First-principles data

Tl$_3$SeF in P2$_1$/m was studied in r2SCAN+rVV10, where its average volume of thallium atoms by Bader partitioning equals 30.1 Å³, its average volume of selenium atoms by Bader partitioning equals 32.6 Å³ and its average volume of fluorine atoms by Bader partitioning equals 14.1 Å³.